amorphous Zr62La38 oxynitride with 50% N
functional: r²SCAN
remark: a learned potential made the glass
total dielectric constant (electronic + ionic): 29.8

amorphous Ta2O5–ZrO2–GeO2 (25 mol% Ta2O5, 50 mol% ZrO2, 25 mol% GeO2)
functional: r²SCAN
remark: a learned potential made the glass
total dielectric constant (electronic + ionic): 16.8